Simulation summary

Calculations on a (001) slab of CuIn₂Sb₂ (P2₁/c) (8.4 Å slab) with HSE06 yield an electron work function of 4.12 eV.
With PBEsol, we obtain for a (010) slab of SrCuMnSe₃ (P2₁/m) (7.8 Å slab) an electron work function of 4.06 eV.
With HSE12, we obtain for a (11-20) slab of ruthenium(VI) oxide (RuO₃) (P6₃22) (9.4 Å slab) an electron work function of 7.31 eV.
With PBEsol, we obtain for a (110) slab of Sr₄Mg₃Ag (P4/mmm) (5.7 Å slab) an electron work function of 2.67 eV.
With r2SCAN, we obtain for a substitutional cadmium impurity at the antimony site (Cd_Sb) in a sheet of Bi₄Sb₂SeTe₈ (substituted fraction x = 1/4) (remark: doubtful) an electron work function of 5.39 eV.
Calculations on a (110) slab of CaPtP (P2₁3) (8.7 Å slab) with r2SCAN yield an electron work function of 2.70 eV.
With BLYP, we obtain for a (110) slab of Ti₄IrAu (P4/mmm) (4.3 Å slab) an electron work function of 3.75 eV.
Calculations on the (0001) surface of Fe6Co (R-3m) (17.0 Å film) with HSE06 yield an electron work function of 3.36 eV.
Calculations on a 2D slab of HfTi₂Te₆ with HSEsol yield an electron work function of 4.86 eV.
Calculations on the (0001) surface of RhPt3Pd3 (R-3) (9.0 Å film) with r2SCAN yield an electron work function of 5.40 eV.
Calculations on a (10-11) slab of LaC₈ (P6/mmm) (9.5 Å slab) with TM yield an electron work function of 1.93 eV.
Calculations on a (110) slab of MgNbPt₂ (P4/mmm) (10.1 Å slab) with PBEsol yield an electron work function of 4.44 eV.
Calculations on a film, in (101) orientation, of Ti₃Mo₂Zn (approximately 9 Å thick, {310} in cubic notation, with vanadium replacing the outermost titanium) with HSE06 yield an electron work function of 3.59 eV.
Calculations on a (100) slab of Pt₂Au₃Ag₂ (C2/m) (9.5 Å slab) with r²SCAN+SOC yield an electron work function of 5.21 eV.
With HSE06, we obtain for a film, in (0001) orientation, of Au₂In₃ (approximately 13 Å thick) an electron work function of 3.78 eV.
Calculations on a (10-10) film of Hf2ZnC (about 8 Å thick (on the ordered crystal's own axes)) with PBEsol yield an electron work function of 3.85 eV.
Calculations on the (100) surface of Ag2CuSn (Pmmn) (9.2 Å film) with r²SCAN+D3(BJ) yield an electron work function of 4.54 eV.
Calculations on a (10-10) slab of Zr₂Co₃Al (P6₃/mmc) (13.1 Å slab) with PBEsol yield an electron work function of 3.86 eV.
Calculations on a film, in (110) orientation, of Sc₂NiGa (approximately 9 Å thick, indexed in the unit cell of the ordered structure) with vdW-DF-cx yield an electron work function of 3.81 eV.
With LDA, we obtain for the (110) surface of Sr3Zn2Sn4 (C2/m) (8.7 Å film) (remark: doubtful) an electron work function of 2.93 eV.
With PBEsol, we obtain for a film, in (10-11) orientation, of yttrium disilicide (YSi₂) (~8 Å thick, outermost Si replaced by Sn) an electron work function of 4.05 eV.
With HSE06, we obtain for a (110) film of Y5Te (about 13 Å thick, with La for the outermost Y) an electron work function of 2.81 eV.
With HSE06, we obtain for a (10-10) slab of TiPdIn (P-62m) (4.4 Å slab) (remark: doubtful: the k-mesh, or the interpolation on it, may be too coarse) an electron work function of 4.26 eV.
Calculations on a film, in (101) orientation, of tantalum diarsenide (TaAs₂) (~10 Å thick, outermost As replaced by P) with r2SCAN yield an electron work function of 5.21 eV.
Calculations on a (001) slab of HfPd₄Au₄ (I4/mmm) (5.8 Å slab) with PBEsol yield an electron work function of 4.91 eV.
With r²SCAN+D3(BJ)-ATM+SOC, we obtain for a (100) slab of Zr₃Nb₂N₅ (C2/m) (9.2 Å slab) an electron work function of 4.38 eV.
With r²SCAN+SOC, we obtain for a (100) slab of HfNb₂Si₂ (P4/mbm) (6.8 Å slab) an electron work function of 4.09 eV.
Calculations on a (101) slab of RhSn₂ (I4/mcm) (6.4 Å slab) with HSE06 yield an electron work function of 4.34 eV.
With PBEsol, we obtain for the (010) surface of Ti3B4 (Immm) (4.8 Å film) an electron work function of 4.37 eV.
With r2SCAN, we obtain for the (101) surface of Hf2PdH2 (I4/mmm) (12.2 Å film) an electron work function of 3.69 eV.
Calculations on a film, in (10-10) orientation, of CaAg₂In (~8 Å thick, indexed on the ordered crystal's axes, outermost Ag replaced by Cu) with PBEsol yield an electron work function of 3.24 eV.
With r2SCAN, we obtain for a (001) slab of cementite-type Cr₃C (6.7 Å slab) an electron work function of 4.53 eV.